Calculated properties

Compound, Space group, System, Functional, Result
trigonal Pb4SiGe3, P3m1, "-2.25% (10-10) biaxial strain, out-of-plane dimension fixed", PBEsol, D(E) averaged from about 0.2 eV below to about 0.2 eV above EF 0.169 states/eV per atom; strain-induced change in total energy 10.59 meV atom⁻¹; average of the two in-plane principal stresses (tension taken as positive) -2.559 GPa
ZrNbB4, Pmma, 2 + 2 superlattice, HISS+SOC, calculated band gap 0.0 eV